DFT results

Compound, System, Theory, Remark, Energy difference between substitutional P and the most stable state of P there [eV], Energy difference between the substitutional P–vacancy pair on Rh sites and the most stable state of P there [eV], ΔE of the P interstitial or interstitialcy vs. the most stable P configuration there [eV]
P hopping along the coincidence-site interface of Rh(111) with Si-terminated cubic 3C-SiC(111), "coincidence-site match of 4:3 surface cells, θ = 30°, SiC strain 0.7%, 0.7%", r2SCAN, this method missed its lab check; an idealized interface, 0.00, 1.09, 0.85